LDA (VWN) gives InNi6Sb (space group P-6m2, #187) a near-Fermi-level density of states (DOS, window half-width ≈ 0.2 eV) of 0.689 states/eV per atom.